Calculated properties

1. cadmium(II) selenide (P4/nmm): r2SCAN+rVV10 calculated lowest direct bandgap 1.32 eV [expt.: CdSe (hexagonal, P63mc): band gap 1.74 eV]
2. BiPt2Te3 (P-3m1), (0001) surface, slab: large: r2SCAN meta-GGA (r2SCAN) adsorption energy for *O 1.603 eV, E_ads of OOH (r2SCAN) 3.84 eV, atomic oxygen adsorption energy minus OOH adsorption energy from the r²SCAN meta-GGA -2.24 eV
3. RhGa₁₅Bi₈P₈ (C2): r2SCAN+rVV10 formation enthalpy -0.17 eV/atom
4. BaCa₇Ti₈O₂₄ (I-4m2): HSE06 formation enthalpy -3.24 eV/atom